Calculated properties

Formula  Case  Functional  Remark  ΔE_B(Ni 2p3/2) relative to the substrate line [eV]
bare NiSi(010), in the setting Pnma, whose b is the shortest axis  surface Ni atom (bonded to 5 Si, and to Ta of the adsorbate; 0.2 Å below the adsorbate-free surface's top heavy atom) beside reacted TaCl5 (split into Cl3Ta (on Ni and Si) and 2 × Cl (on Si)), coverage 0.89 per nm²  PBEsol ΔSCF on r²SCAN+rVV10 geometries  its lab check passed, but had no case like this; the thin slab distorts; the surface is metastable, as it has a lower form; other products may be lower  -0.15